{"compound": "AgNO2", "space_group": "Imm2", "system": "sheet, 5 layers", "method": "optB86b-vdW", "ionization potential (IP) [eV]": 6.68}
{"compound": "ordered In0.5Ga0.5S", "system": "nanosheet", "method": "DFT (PBEsol)", "remark": "doubtful", "ionization potential (IP) [eV]": 6.55}
{"compound": "In5GaSe6", "space_group": "Cm", "system": "nanosheet, 1 layer", "method": "HSE06@PBE", "remark": "doubtful", "ionization potential (IP) [eV]": 6.26}
{"compound": "Al6Se5S", "system": "nanosheet", "method": "PW91", "ionization potential (IP) [eV]": 5.99}
{"compound": "ordered Ga0.6Al0.4As0.2Sb0.8", "space_group": "Imm2", "system": "(100)-oriented surface, 8.6 Å film", "method": "DFT (PBEsol)", "ionization potential (IP) [eV]": 4.68}
{"compound": "3R-MoTe2", "space_group": "R3m", "system": "nanosheet, 3 layers", "method": "HSE06@PBE", "remark": "doubtful", "ionization potential (IP) [eV]": 4.75, "expt.": "MoTe2 (P63/mmc): ionisation energy = 4.9 eV ((0001) face, photoemission)"}
{"compound": "KAg2SbTe4", "space_group": "I-42m", "system": "(100) surface, 11.0 Å film", "method": "RPBE", "ionization potential (IP) [eV]": 4.49}
{"compound": "ordered Ga0.8Al0.2P", "space_group": "R3m", "system": "(11-20)-oriented surface, 5.7 Å film", "method": "DFT-LDA", "ionization potential (IP) [eV]": 5.61}
{"compound": "Pb3CdS4", "space_group": "R-3m", "system": "(11-20) surface, 10.2 Å film", "method": "DFT (PBEsol)", "ionization potential (IP) [eV]": 4.68}
{"compound": "beta-Si3N4", "space_group": "P63/m", "system": "(0001)-oriented surface, 7.3 Å film", "method": "HSE06@PBE", "ionization potential (IP) [eV]": 6.68}
{"compound": "ordered In0.4Ga0.6P", "space_group": "R3m", "system": "(11-20)-oriented surface, 7.9 Å film", "method": "DFT-LDA", "ionization potential (IP) [eV]": 5.42}
{"compound": "GeSiN2O", "space_group": "P21", "system": "(001)-oriented surface, 4.8 Å film", "method": "WC", "ionization potential (IP) [eV]": 6.47}